{"compound": "Cu4GaY", "space_group": "Cmmm, No. 65", "system": "neutral Y-site vacancy, 36-atom supercell", "method": "PBEsol", "density of states N(E) averaged over approximately EF ± 0.4 eV [states/eV per atom]": 0.492}
{"compound": "SrBeAsH", "space_group": "P3m1", "method": "r2SCAN+D3(BJ)", "reciprocal of the direction-averaged inverse hole effective mass [m_e]": 1.635}
{"compound": "Cd6SSe2Te3", "space_group": "Cm", "method": "r²SCAN", "unit-cell parameter a [angstrom]": 16.50, "b [angstrom]": 4.462, "unit-cell edge length c [angstrom]": 10.60}
{"compound": "ordered Mg0.2Zn0.8Te", "space_group": "I-4m2, No. 119", "method": "DSH", "calculated max. energy gap near EF [eV]": 2.768, "calculated E_gap (HOMO-LUMO) [eV]": 2.768}